DFT results

## monoclinic As2 Ga2 P2 Pb1 Sn1 (Cm)
PBEsol results
mean distance from the Ga site to its 5 nearest neighbours: 2.535 Å